Simulation summary

[transition-state theory on r2SCAN+rVV10] hydrogen-terminated germanium (111) with one Ge-H bond per top-layer atom, etch step (*Ge)Si(OH)3 + H2O(g) → *GeH + Si(OH)4(g) (H2O breaking the last Si-Ge back bond), in-plane cell area of 1.25 nm² (remark: this method missed its lab check on barriers): log10 of the rate of crossing the barrier in s⁻¹ (from the gas at 1 Torr, per free site, 25 °C) = -9.9, log10 of the rate of crossing the barrier in s⁻¹ (from the gas at 1 Torr, per free site, 250 °C) = -4.9, log10 of the rate of crossing the barrier in s⁻¹ (from the gas at 1 Torr, per free site, 600 °C) = -2.1, log10 of the rate constant of crossing the barrier in s⁻¹ (from the adsorbed state, 25 °C) = -7.1, log10 of the rate constant of crossing the barrier in s⁻¹ (from the adsorbed state, 250 °C) = 1.1, log10 of the rate constant of crossing the barrier in s⁻¹ (from the adsorbed state, 600 °C) = 5.5
[transition-state theory on ωB97M-V//r2SCAN+rVV10] bare monoclinic WO3(001), etch step SF4(g) → F (on 1 W) + SF3 (on 1 O) (SF4 breaking its S-F bond), 1.08 nm² cell (remark: not checked against measurements; a higher saddle may lie on the way): log10 of the rate of crossing the barrier in s⁻¹ (from the gas at 1 Torr, per free site, 250 °C) = -6.3, log10 of the rate of crossing the barrier in s⁻¹ (from the gas at 1 Torr, per free site, 600 °C) = -3.5, log10 of the rate constant of crossing the barrier in s⁻¹ (from the adsorbed state, 25 °C) = -13.9, log10 of the rate constant of crossing the barrier in s⁻¹ (from the adsorbed state, 250 °C) = -2.7, log10 of the rate constant of crossing the barrier in s⁻¹ (from the adsorbed state, 600 °C) = 3.3